DFT results

At the r²SCAN+rVV10 level, a surface Co atom (bonded to H and 9 Co; level with the adsorbate-free surface's top heavy atom; one of 3 alike) beside adsorbed atomic H on clean Co(0001) (1.19 nm⁻² coverage) shows a Co–H bond length of 1.75 Å, a smallest bonded Co–Co distance of 2.41 Å and a largest bonded Co–Co distance of 2.48 Å.